crystal	space group	case	method	remark	result
wurtzite GaN	P63mc	Al on Ga's site next to interstitial N, charge +1, spin 1, about Cs symmetry, nucleus: Ga with 4 N at 1.92 to 1.95 Å, 4.56 Å from the atom with the most spin, mean of 2 alike	r2SCAN on HSE06 geometries	-	⁶⁹Ga quadrupolar coupling constant C_Q -7.06 MHz; site spin magnetisation (Voronoi-cell integration) 0.004 electrons
barium-doped HfO2, monoclinic P21/c polymorph, 3.12% cation-site substitution, 1.56% of O sites vacant as compensation	-	epitaxially strained to the (001) plane of the polar phase at -2% biaxial strain, in its own lowest-energy orientation, single Hf31BaO63 SQS	r2SCAN+rVV10	not checked against measurements	shortest pseudocubic lattice parameter 4.919 Å; intermediate pseudo-cubic cell parameter 5.148 Å; length of the longest pseudocubic cell edge 5.337 Å